DFT results

At the PBEsol on r2SCAN geometries level, one impact of a neutral 15 eV He atom on bare W(100) (incident along the normal, on a line that passes 1.86 Å from W at the top and 1.99 Å from W at the top, slab at 0 K, at the moment of the greatest force on the projectile) (remark: not checked against measurements; one trajectory, not a mean) shows a P.E. w.r.t. the resting slab and a non-interacting projectile of 13.54 eV.